crystal & symmetry & case & method & remark & result \\
\hline
MnAu$_{5}$Ag$_{4}$ & P2/m & - & PBEsol+DMFT & not the ground state & largest lasting moment of a d shell in the paramagnet 3.872 μB; largest instantaneous moment of a d shell 3.951 μB \\
Mo$_{5}$Ge$_{3}$ & I4/mcm & -1.5% uniaxial strain parallel to [001] & PBEsol+DMFT & - & largest lasting moment of a d shell in the paramagnet 0.119 μB; largest instantaneous moment of a d shell 1.766 μB; mass enhancement of the quasiparticles 1.125 \\